Calculated properties

Task: estimate the HISS result for near-interface trivalent silicon (two Si back bonds, one O back bond), HfO2/SiO2 bilayer on Si(001) (0.5 Å into the Si from interface 4, the lower (001) face of Si against SiO2, total charge 0, reaction: Si-H + H2S → Si-SH + H2) (remark: one path at one site in one model; not checked against measurements).
Answer: barrier for the forward reaction 1.79 eV

Task: estimate the r²SCAN result for the dangling bond of a carbon antisite (top-layer silicon site, bonded to three carbon atoms) near the polar-face 4H-SiC–SiO2 interface of model 4 (0.9 Å into the 4H-SiC from interface 1, the Si face, (0001), of 4H-SiC against SiO2, total charge 0, reaction: C• + HF → C-F + H) (remark: one path at one site in one model; not checked against measurements).
Answer: barrier for the forward reaction 2.49 eV, reverse energy barrier 0.78 eV and EFS − EIS 1.71 eV

Task: estimate the r²SCAN result for an As dangling bond (backed by one As, one Ga and one In) near the interface of Al2O3 on As-terminated In0.5Ga0.5As(001) (1.3 Å into the In0.5Ga0.5As from interface 1, the upper As-terminated (001) face of In0.5Ga0.5As against Al2O3, total charge 0, reaction: As-H + HF → As-F + H2) (remark: one path at one site in one model; an end point may not be fully relaxed; more than one step, with one saddle converged; the path dips below its start; not checked against measurements).
Answer: barrier for the forward reaction 1.32 eV

Q: What does HSE give for a Si dangling bond (backed by two Si and one Ge, a model of the Pb1 centre) near the interface of SiO2 on Si0.75Ge0.25(001) strained to the silicon lattice (1.0 Å into the Si0.75Ge0.25 from interface 1, total charge 0, reaction: Si• + HCl → Si-Cl + H) (remark: one path at one site in one model; a route with other bond changes is lower; not checked against measurements)?
A: The barrier for the forward reaction is 1.68 eV and the reverse energy barrier is 0.39 eV.

Q: What does r²SCAN+rVV10 give for a silicon dangling bond with two O back-bonds and one Si back-bond near the SiO2/Si(111) interface (1.4 Å into the amorphous SiO2 from interface 1, total charge 0, reaction: Si• + NH3 → Si-NH2 + H) (remark: one path at one site in one model; the released atom ends up bonded, not free; an end point may not be fully relaxed; more than one step, with one saddle converged; not checked against measurements)?
A: The barrier for the forward reaction is 0.14 eV.

Task: estimate the r²SCAN result for near-interface regular oxygen atom, a-SiO2 on a-InGaZnO4 (3.1 Å into the amorphous InGaZnO4 from interface 2, total charge +1, reaction: O-H → H on another O, sought towards the channel's middle) (remark: one path at one site in one model; the reactants have a lower arrangement; not checked against measurements).
Answer: barrier for the forward reaction 0.09 eV and EFS − EIS 0.01 eV

Task: estimate the HISS result for oxygen vacancy near the Al2O3/Si(001) interface (1.4 Å into the amorphous Al2O3 from interface 1, the upper (001) face of Si against Al2O3, total charge +1, reaction: H in the O vacancy → the vacancy + H on a nearby anion) (remark: one path at one site in one model; not checked against measurements).
Answer: barrier for the forward reaction 2.65 eV, reverse energy barrier 0.04 eV and EFS − EIS 2.61 eV

Task: estimate the HSE result for normal Ga-O bond near the interface of a-HfO2 on a-InGaZnO4 (1.4 Å into the amorphous InGaZnO4 from interface 1, total charge 0, reaction: among the atoms of Ga-O + H2, a step that breaks Ga-H, Ga-H and O-H and forms Ga-H, Ga-H and O-H) (remark: one path at one site in one model; a more direct path may be much lower; not checked against measurements).
Answer: barrier for the forward reaction 0.91 eV and reverse energy barrier 1.32 eV

Q: What does LC-ωPBE give for an N dangling bond (backed by two Si) near the interface of Si3N4 on the polar faces of GaN (5.5 Å into the amorphous Si3N4 from interface 1, the Ga face, (0001), of GaN against Si3N4, total charge 0, reaction: N• + H2 → N-H + H) (remark: one path at one site in one model; an end point may not be fully relaxed; more than one step, with one saddle converged; not checked against measurements)?
A: The barrier for the forward reaction is 0.10 eV.

Q: What does HSE give for a near-interface Ga dangling bond backed by three N, SiO2 on the polar faces of Al0.25Ga0.75N (0.6 Å into the Al0.25Ga0.75N from interface 1, the metal face, (0001), of Al0.25Ga0.75N against SiO2, total charge 0, reaction: Ga• + H2 → Ga-H + H) (remark: one path at one site in one model; the H2 is bound to the site; the released atom ends up bonded, not free; not checked against measurements)?
A: The barrier for the forward reaction is 1.07 eV, the reverse energy barrier is 0.97 eV and the EFS − EIS is 0.09 eV.

Q: What does RPBE give for an unsaturated Si bond (backing atoms Ge, Ge, Si) in the vicinity of the boundary between HfO2/SiO2 and Si0.75Ge0.25(001) constrained to the Si in-plane lattice parameter (0.6 Å into the Si0.75Ge0.25 from interface 4, the lower (001) face of Si0.75Ge0.25 against SiO2, total charge 0, reaction: Si• + H2 → Si-H + H) (remark: one path at one site in one model; the released atom ends up bonded, not free; an end point may not be fully relaxed; the same calculation in HSE06 missed its lab check)?
A: The barrier for the forward reaction is 1.08 eV.

Task: estimate the r²SCAN result for an N dangling bond (backed by three Ga) near the interface of SiO2 on the polar faces of GaN (1.0 Å into the GaN from interface 2, the N face, (000-1), of GaN against SiO2, total charge 0, reaction: among the atoms of N-H + H′2, a step that breaks H-H and forms N-H and Si-H) (remark: one path at one site in one model; a more direct path may be much lower; not checked against measurements).
Answer: barrier for the forward reaction 0.89 eV and reverse energy barrier 0.75 eV

Task: estimate the HSE result for O vacancy in the vicinity of the a-SiO2/a-HfO2 interface (1.5 Å into the amorphous SiO2 from interface 1, total charge 0, reaction: the O vacancy + H2 → 2 H on its cations) (remark: one path at one site in one model; the H2 is bound to the site; not checked against measurements).
Answer: barrier for the forward reaction 0.15 eV, reverse energy barrier 0.81 eV and EFS − EIS -0.66 eV

Task: estimate the RPBE result for O vacancy in the vicinity of the a-In3GaZn2O8/a-Al2O3 interface (2.6 Å into the amorphous In3GaZn2O8 from interface 1, total charge 0, reaction: the O vacancy + H2 → 2 H on its cations) (remark: one path at one site in one model; the reactants have a lower arrangement; not checked against measurements).
Answer: barrier for the forward reaction 0.22 eV and EFS − EIS -0.48 eV

Q: What does r²SCAN give for normal Zn-O bond near the interface of a-HfO2 on a-InGaZn4O7 (0.2 Å into the amorphous HfO2 from interface 1, total charge 0, reaction: among the atoms of Zn-O + HF, a step that breaks Zn-O, Zn-O, Hf-O, Hf-F, Hf-O, Hf-O, Hf-F, Hf-O and O-H and forms Ga-O, Hf-O, Hf-O, Hf-O, Hf-F, Hf-F and O-H) (remark: one path at one site in one model; a more direct path may be much lower; not checked against measurements)?
A: The barrier for the forward reaction is 1.60 eV and the reverse energy barrier is 1.23 eV.

Task: estimate the HISS result for a regular Al-O bond near the interface of Al2O3 on Ga-terminated GaAs(001) (1.2 Å into the amorphous Al2O3 from interface 1, the upper cation-terminated (001) face of GaAs against Al2O3, total charge 0, reaction: Al-O + H2 → Al-H + H-O) (remark: one path at one site in one model; not checked against measurements).
Answer: barrier for the forward reaction 0.62 eV, reverse energy barrier 0.09 eV and EFS − EIS 0.53 eV